DFT results

| Crystal | Case | Method | Remark | Result |
|---|---|---|---|---|
| AsH3 adsorbed on bare AlN(10-10) | coverage 1.08 per nm², intact | r2SCAN+rVV10 | at best metastable, as a reacted form is lower in r2SCAN+rVV10 | deformation energy of the surface 0.11 eV; deformation energy of the adsorbate 0.10 eV; interaction energy of the deformed adsorbate and surface -1.16 eV; nonlocal dispersion term of the adsorption energy -0.19 eV; zero-point energy change on adsorption 0.07 eV; highest harmonic wavenumber of the adsorbate 2294 cm-1 |
| atomic N adsorbed on fluorinated MgO(111), with 13.1 bridging F per nm² | surface concentration 1.09E14 cm-2 | r2SCAN+rVV10 | - | deformation energy of the surface 0.00 eV; interaction energy of the deformed adsorbate and surface -0.07 eV; nonlocal dispersion term of the adsorption energy -0.05 eV; zero-point energy change on adsorption 0.01 eV |